DFT results

DFT-r2SCAN predicts that Au at an Cu site in a-Cu50Zr50 (mean over sites) (remark: not checked against measurements; a learned potential made the glass; some hops end in hardly any well; sites were chosen for an easy hop of the host's atom) has a ΔE‡ for the hop into a neighboring Cu vacancy of 0.85 eV.